Calculated properties

## Na2InTiS4 (P2/m)
DFT (r2SCAN) results
hole mass 2° off the a-axis: 2.4 m_e
m_h* (∥ b): 3.0 m_e
hole eff. mass (2° from ab-plane normal): 12 m_e

## LiSO3Br (C2/m)
r2SCAN+rVV10 results
m_h* (∥ b): 1.1 m_e
effective mass of holes along c*: 8.4 m_e
a-axis hole mass m_h,a: 32 m_e

## CsFeCl3·2H2O (Pcca)
r2SCAN+U results
a-axis hole mass m_h,a: 4.4 m_e
effective mass of holes in the c direction: 22 m_e

## C12H30IN6NaO6 (R-3)
r2SCAN+rVV10 results
m_h (∥ ab): 15 m_e
effective mass of holes in the c direction: 16 m_e

## ordered Hf0.5Ti0.5NiSn (Pm)
DFT (r2SCAN) results
hole mass 19° off the a-axis: 0.99 m_e
m_h* (∥ b): 1.0 m_e
hole eff. mass (19° from ab-plane normal): 1.1 m_e

## CsKBr2F2 (I4mm)
r2SCAN+rVV10 results
m_h (∥ ab): 1.5 m_e

## C10H18O6 (P21/c)
r2SCAN+rVV10 results
hole mass 7° off the a-axis: 1.0 m_e
m_h* (∥ b): 4.3 m_e
hole eff. mass (7° from ab-plane normal): 5.3 m_e

## Fe(NH3)2PO4 (P21/c)
r2SCAN+U results
m_h* (∥ b): 4.7 m_e
hole eff. mass (6° from ab-plane normal): 26 m_e